Simulation summary

HSE06+D3 predicts that C14H8S2 (#14) (under an applied pressure of 2 GPa) has a computed minimum direct energy gap of 3.185 eV and an orientationally averaged effective hole mass (harmonic average) of 1.925 mₑ.

PBEsol gives Lu5InN6 (#12) an enthalpy of formation of -1.57 eV atom⁻¹.

PET-OMAD-S (machine-learned potential) gives Ag3PS4 (#215) a minimum optical phonon frequency ω_min at the Γ point (imaginary modes negative) of 38.47 1/cm.

HSE06 gives SmCsO2 (#166) (fixed RbSmO2 cell) a net magnetization of 1.25 μB/atom.

MACE-MPA-0 (machine-learned potential) predicts that Hg3KRb2Sb2 (#166) (remark: doubtful: it relaxed to a cell whose proportions differ from the given one's by over 8%) has an enthalpy of formation of -0.17 eV atom⁻¹.

r2SCAN+D4 gives C18H4Cl4As4S4 (#2) (-1.5% [001] uniaxial strain) a volume of 16.0 A^3/atom.

rVV10 gives Mn3FePd4 (P4/mmm) (remark: not the ground state) an electronic density of states near the Fermi level (within about 0.2 eV) of 0.655 states/eV per atom, a spin polarisation of the electronic states near the Fermi level of -55.68 %, an isotropic shear modulus μ (Hill approximation) of 53.39 GPa, a VRH Young's modulus of 142.0 GPa, an elastic tensor component C11 of 207.6 GPa and an elastic tensor component C12 of 72.98 GPa.

MS1 predicts that TiHf2SiO8 (#10) (remark: doubtful) has a m_e* of 1.27 mₑ.

HSE12 gives Co8BC3 (#12) (AFM stacking of FM (010) layers) (remark: doubtful) a net magnetization of 0.04 μB/atom.

GW (G0W0@HSE06) predicts that BaLi2SiO4 (#121) ((100) plane strained biaxially by +1%) has a photon energy at which the absorption coefficient reaches 10 μm⁻¹ of 8.580 eV, a reflectance R at λ = 589 nm of 6.100 %, a 589 nm refractive index of 1.656, a k (589 nm) of 0.000, a 193 nm refractive index of 1.814 and a k (193 nm) of 0.000.

r²SCAN gives Co8MoNb2Ta (#156) (under an applied pressure of 10 GPa) (remark: doubtful) a volume of 12.3 A^3/atom.

SOGGA predicts that RbErS2 (R-3m) has a net magnetization of 0.75 μB/atom.